Computed values

| Crystal | Space group | Case | Theory | Remark | Hole density-of-states effective mass (HSE06) [m_e] |
|---|---|---|---|---|---|
| CdGaSbTe | R3m | - | HSE06 with spin-orbit coupling where it matters, at 300 K | - | 0.24 |
| Ag4CdGe2S7 | Cc | - | HSE06 with spin-orbit coupling where it matters, at 300 K | - | 2.88 |
| AgCu3In4Se8 | P1 | - | HSE06 with spin-orbit coupling where it matters, at 300 K | - | 0.93 |
| TlPrS2 | R-3m | - | HSE06 with spin-orbit coupling where it matters, at 300 K | without spin-orbit coupling | 0.34 |
| AgCuZnSnTe4 | I-4 | carriers: holes | HSE06 with spin-orbit coupling where it matters, at 300 K | - | 0.60 |
| Ag2SiP2 | I-42d | - | HSE06 with spin-orbit coupling where it matters, at 300 K | - | 0.28 |
| RuGa2 | Fddd | - | HSE06 with spin-orbit coupling where it matters, at 300 K | - | 0.20 |
| Ag2MgSiSe4 | I-42m | - | HSE06 with spin-orbit coupling where it matters, at 300 K | - | 1.96 |
| chalcopyrite ZnSnP2 | I-42d | - | HSE06 with spin-orbit coupling where it matters, at 300 K | - | 0.75 |
| Cu2GaAlSeS3 | P1 | - | HSE06 with spin-orbit coupling where it matters, at 300 K | - | 0.93 |
| SrB2S4 | P21/c | - | HSE06 with spin-orbit coupling where it matters, at 300 K | - | 3.00 |
| Ag2BeSiS4 | I-4 | - | HSE06 with spin-orbit coupling where it matters, at 300 K | - | 2.54 |